Computed values

Crystal; Space group; Functional; Result
GaZnPS; R3m, rhombohedral; HSE; calculated Eg 2.78 eV
L12 VIr₃(111)/fcc Cu(111) interface, coincidence cell 2; -; r2SCAN+rVV10; "separation work 3.93 J m-2; minimum distance across the interface d_min 2.46 Å; ΔΦ (VIr₃ relative to Cu) 0.613 eV"